[RPBE] Ni→Rh substitution (Ni in place of Rh) at the Σ3 (112)[1-10] symmetric tilt GB in CsCl-structure RhAl, one impurity atom per 0.87 nm² (remark: not checked against measurements): segregation energy from a substitutional site in bulk RhAl (negative if bound) (most stable site) = -0.36 eV